Simulation summary

Ni₂CoV₃(PO₄)₆ (No. 146) | r2SCAN+U | formation energy: -2.28 eV per atom
Cu2HgIn2S5 (Cm) | r2SCAN+rVV10 | formation energy: -0.54 eV per atom
Al₂SiO₄(OH)₂ (No. 33) | r2SCAN meta-GGA | formation energy: -2.62 eV per atom
Sc2Fe3Si (P63/mmc) | r2SCAN meta-GGA | formation energy: -0.43 eV per atom
Hf4PdAg (P4/mmm) | DFT (PBEsol) | formation energy: -0.33 eV per atom
GaPb₂Sb (No. 122) | r2SCAN+rVV10 | formation energy: 0.12 eV per atom
NiV9O15 (P-1) | r2SCAN meta-GGA | formation energy: -2.54 eV per atom
RbSr₂BiO₅ (No. 62) | r2SCAN meta-GGA | formation energy: -2.08 eV per atom
Hf₂Cu₂Ga₃ (No. 139) | r2SCAN meta-GGA | formation energy: -0.30 eV per atom
Y4TiN5 (I4) | r2SCAN meta-GGA | formation energy: -1.87 eV per atom
AgMgGaSe₃ (No. 20) | r2SCAN meta-GGA | formation energy: -0.84 eV per atom
TlMgF₃ fluoroperovskite | HSE06 hybrid DFT | formation energy: -2.90 eV per atom